Computed values

Within r2SCAN meta-GGA, WSi2 (C11b) (211) twin boundary with As on Si sites (solute at the most compressed Si site of the GB, 1 atom per 0.85 nm²) (remark: not checked against measurements) is found to have an E_seg relative to a substitutional site in bulk WSi2 (negative if bound) of -0.03 eV.